We ran DFT (r2SCAN) on orthorhombic Sr$_{2}$Pt$_{2}$Cu [#71] and found that its abs(C$_{Q}$) for Cu is 30.9 MHz and its highest NQR transition frequency for Cu is 16.8 MHz. When triclinic C$_{12}$H$_{10}$ClNO$_{2}$Ru [#2] is calculated with r2SCAN+rVV10, the energy above the convex hull is 227 meV/atom, the energy of cohesion is 5.17 eV atom⁻¹ and the crystal density is 2.09 g/cm3. When C14H14AgN5O3 [P2/c] is calculated with r2SCAN+rVV10, the Bader partial charge averaged over Ag sites is 0.63 e, the Bader partial charge averaged over C sites is 0.24 e, the Bader partial charge averaged over O sites is -0.58 e, the Bader partial charge averaged over N sites is -0.68 e and the Bader partial charge averaged over H sites is 0.08 e. When ZrNi3As2 [C2/m] is calculated with DFT (r2SCAN), the average volume per atom is 13.9 Å3/atom.